Calculated properties

[r2SCAN+rVV10 with HSE06 band edges] F-43m ScAuSn(110) on P42/mnm TiO2(110): valence offset (film less substrate) = 3.28 eV, conduction offset (film less substrate) = 0.0602 eV